Simulation summary

compound; symmetry; system; theory; remark; defect concentration for a 10% reduction in lattice thermal conductivity at room temperature [per cm³]; defect concentration for a 50% reduction in lattice thermal conductivity at room temperature [per cm³]
4H-SiC; P63mc; Y on the C site, Y_C(k) center in the 4H lattice, off-site geometry, q = +2, 1 unpaired electron, ignoring phonon scattering by electrons and holes, average over x, y and z; PBEsol (partly with r2SCAN force constants) + T-matrix and Boltzmann transport; "the same calculation in r2SCAN missed its lab check on dopants that give free carriers; the defect's scattering is probably a little low; leaves out scattering by the defect's spin or reorientation; from a small supercell, whose images affect the defect strongly"; 1.1e+18; 1.7e+19